compound; space group; system; functional; result
AuCuIn4; P4/mmm; -; vdW-DF2; DOS near EF (about ±0.4 eV) 0.331 states/eV per atom
Zr2Ni4AlSb; No. 12; -; r²SCAN; DOS near EF (about ±0.4 eV) 0.506 states/eV per atom
BaCu6As2; No. 123; germanium substitutional on arsenic (GeAs), x_Ge = 25%; HSE06; DOS near EF (about ±0.4 eV) 0.260 states/eV per atom
La4PtNiPd2; No. 25; -; SOGGA; "DOS near EF (about ±0.4 eV) 0.752 states/eV per atom; ΔE_mix vs. Pmm2 La4PtPd3 and Pmm2 La4PtNi3 6.629 meV atom⁻¹"
Hf7TiC8; No. 123; -; HISS; DOS near EF (about ±0.4 eV) 0.085 states/eV per atom
Ni2Se3S; No. 12; -; HSE06+D3(BJ); DOS near EF (about ±0.4 eV) 0.335 states/eV per atom
NbRh2Pd; No. 123; zinc substitutional on palladium (ZnPd), site fraction 1/8; optPBE-vdW; DOS near EF (about ±0.4 eV) 0.631 states/eV per atom
Ir3CuAl3; No. 8; -; r²SCAN; DOS near EF (about ±0.4 eV) 0.548 states/eV per atom